Computed values

We ran LC-ωPBE-D3(BJ)/SMD//B3LYP-D4 on the reaction of HF with SiH2(GeH3)–GeH3 (model compound for SiGe) that cleaves the Si–Ge linkage in aqueous solution (6 additional explicit waters, etchant concentration 1 mol/L, associative mechanism, alternative to the lowest-energy path located) (remark: this method missed its lab check; ωB97M-V's barriers for Ge and SiGe are far above those from measured etch rates) and found that its Gibbs free energy of activation ΔG‡ at 25 °C for the greatest climb from the reactants or any previously reached minimum is 104.8 kJ mol⁻¹.

We ran r2SCAN+rVV10 on rescaled PBEsol geometries on a cobalt(2-1-10) slab (P6_3/mmc, no. 194) (vicinal, unreconstructed, terrace plane: (10-10), terrace termination: short d12, edge termination: 2nd lowest PBEsol energy, min. CN: 5 (Co)) (remark: not checked against measurements) and found that its electron work function is 4.16 eV. As measured, Co (phase not stated) has a work function of 5 eV (clean surface in vacuum).

When interstitial Si in alpha-Ga2O3 (R-3c) (charge +4) is calculated with PBEsol, the on-site spring constant k_min of silicon in the most compliant direction is 26.1 eV/Å², the on-site IFC of Si (intermediate axis) is 26.1 eV/Å² and the on-site spring constant k_max of silicon in the direction of greatest stiffness is 37.5 eV/Å².

When the Mg(Si)–Sn(Si) complex in quartz (silicon dioxide) (P3_221, no. 154) (energetically preferred configuration in each charge state) is calculated with HSE06 (remark: the supercell may bias an open shell's anisotropy; not checked against measurements), the ΔE_form at ε_vol = -1.5% (hydrostatic), q = -1, EF at VBM is 54 meV, the ΔE_form at ε_vol = +1.5% (hydrostatic), q = -1, EF at VBM is -50 meV, the formation energy at -2% (001) biaxial strain relative to the unstrained crystal, charge state -1, Fermi level at the valence band maximum is 229 meV, the formation energy at +2% (001) biaxial strain relative to the unstrained crystal, charge state -1, Fermi level at the valence band maximum is -226 meV, the E_form(ε = -1%) − E_form(ε = 0), uniaxial σ ∥ [100], q = -1, EF = EV, lowest-energy orientation is 31 meV and the E_form(ε = +1%) − E_form(ε = 0), uniaxial σ ∥ [100], q = -1, EF = EV, lowest-energy orientation is -95 meV.

We ran r²SCAN on an In atom (bonded to 6 O; 2.99 Å from the defect) at interstitial H (charge -1; as H on metal; nearest metals In at 1.9 Å, In at 2.1 Å, Ga at 2.8 Å, In at 3.0 Å and Ga at 3.0 Å) in non-crystalline In–Ga–Zn oxide with [In]:[Ga]:[Zn] = 1:4:1 (remark: such values missed their lab check, which had only other elements; a learned potential made the glass; usually not the lowest form at this charge) and found that its ¹¹⁵In nuclear quadrupole coupling constant (C_Q) is -179 MHz and its asymmetry parameter of the nuclear quadrupole interaction is 0.73.

When the reaction NiCl2* + Si* → NiCl* + SiCl* on Ni(111) is calculated with harmonic transition-state theory on rev-vdW-DF2 (remark: this method missed its lab check on barriers; the saddle is only one stage's, and another may be higher; a lower minimum lies just before the saddle; DFT didn't follow the whole path), the log10(kf/s⁻¹) at 200 °C, per site at unit coverages is 11.1, the log10(kf/s⁻¹) at 300 °C, per site at unit coverages is 11.3 and the log10(kf/s⁻¹) at 400 °C, per site at unit coverages is 11.5.

When a surface Co atom (bonded to 7 Si, and to Hf of the adsorbate; 0.6 Å below the adsorbate-free surface's top heavy atom; one of 3 alike) beside reacted HfI4 (split into HfI3 (on Co and Si) and I (on Co and Si)) on CoSi2(111) without adsorbates, its outer trilayer consisting of one Co plane between two Si planes (adsorbed at a surface density of 0.91 × 10¹⁴ per cm²) is calculated with r2SCAN on r2SCAN+rVV10 geometries (remark: other products may be lower), the ground-state q_Bader(Co) is -1.06 e, the net Bader charge of the core-ionized cobalt atom, core-hole charge included is -0.78 e and the range of initial-state Co 2p3/2 core-level shifts among like atoms (max − min) is 0.12 eV.

When Co diffusion by exchange with a vacancy in Mo3Al (Pm-3n, no. 223) (substitutional on the Mo site, paired with V_Mo) is calculated with r²SCAN (remark: not checked against measurements; an upper bound; activation energies built on it missed their lab check), the migration energy along [001] is 3.04 eV, the upper bound on the barrier to 3D long-range migration, Em is 3.11 eV and the peak energy of the highest impurity–vacancy exchange step, measured from the most strongly bound impurity–vacancy pair is 2.13 eV.

We ran r2SCAN+rVV10 on the reaction Si-O + NH3 → Si-NH2 + H-O of one molecule with one Si-O bond in amorphous phase of CaMgSi2O6 (reacted structure, one 1.68 Å bond chosen as representative, attacked Si (4 O), leaving O (2 Si, 1 Ca, at 89° and 124° to the bond)) (remark: a learned potential made the glass; other bonds change too) and found that its distance between the attacked Si and the leaving O is 3.37 Å, its Si···N separation of the attacked centre and the guest molecule's N is 1.77 Å, its distance between the N of the molecule and the transferred H is 2.40 Å and its O(leaving)–H(transferred) distance is 0.97 Å.

We ran RPBE ΔSCF on r2SCAN+rVV10 geometries on a C atom (bonded to H and 2 C, and to Ru of the surface; C-C 1.44 to 1.45 Å, C-surface Ru 2.40 Å) of intact adsorbed CpH on O(2×2)/Ru(0001) surface with hcp-site O at 1/4 ML coverage (adsorbed at a surface density of 0.99 × 10¹⁴ per cm²) (remark: its lab check passed, but had no case like this; a bond of the surface opens) and found that its EB(C 1s) (EF = 0, calibrated to one experimental line) is 284.31 eV.

When the band of the skeletal bend at CH bonded to two C and Hf (the 2nd highest in wavenumber of 3 such; 2 modes per cell) at the reacting site after the step Si-H* + Hf(MeCp)2Me(OMe) → Si-Hf(MeCp)2(OMe)* + CH4 on Si(100)-(2×1), with one H on each dimer atom (1.2 nm² cell) is calculated with PBEsol (remark: the product may have lower forms), the mean harmonic wavenumber weighted by IR intensity is 607 1/cm.

When Sc on Zn's site in zinc-blende ZnSe (F-43m) (charge +1, atom: Se with 3 Zn at 2.50 Å and 1 Sc at 2.56 Å, 2.6 Å from the defect) is calculated with HSE06 ΔSCF on r2SCAN geometries (remark: such values missed their lab check, which had only other elements), the Se 3d XPS chemical shift relative to the defect-free host is 0.48 eV.

We ran LAK on r2SCAN geometries on an O atom (bonded to 2 In and 1 Ga; 2.67 Å from the defect) at an O vacancy holding two H (charge +2; as one H on metal and a hydroxyl; the missing O was bonded to 3 In and 1 Ga; nearest metals In at 2.0 Å, In at 2.2 Å, Ga at 2.4 Å, In at 2.8 Å and In at 3.8 Å) in amorphous ternary oxide containing indium and gallium in a mole ratio of 1 to 1 (remark: such values missed their lab check; a learned potential made the glass) and found that its C_Q(¹⁷O) is 4.61 MHz.

We ran HSE06 on the Al(B)–B(N) complex in hexagonal boron nitride (lattice parameters fixed at measured values, defect charge -1, total spin 1/2, approximate point group Cs) and found that its summed spin population Σρ(Al) is 0.12 electrons, its summed spin population Σρ(B) is 0.69 electrons and its summed spin population Σρ(N) is 0.19 electrons.

We ran dielectric-dependent r2SCAN hybrid on r2SCAN geometries on Mg substituting for Si at the Si core of a 90° Shockley partial in silicon carbide (F-43m, no. 216) (Burgers vector 1/6⟨112⟩, line along ⟨110⟩, glide plane (111), core structure: glide set, with the double-period reconstruction, one defect per 12.3 Å of line) (remark: the same calculation in r2SCAN missed its lab check in Si) and found that its dislocation binding energy with the Fermi level at the middle of the band gap, positive if attractive, defect charge -1 in the bulk and 0 at the dislocation core is 2.69 eV.

We ran r2SCAN+rVV10 on layered hexagonal (held flat) Al0.75Sc0.25N with Ca on 4.17% of the cation sites and Hf on 4.17% of the cation sites (stress-free, one quasi-random Al32Sc12Hf2Ca2N48 cell) and found that its effective coordination number of Ca is 4.9, its average length of bonds to Ca is 2.252 Å, its effective coordination number of N is 4.5 and its average length of bonds to N is 2.014 Å.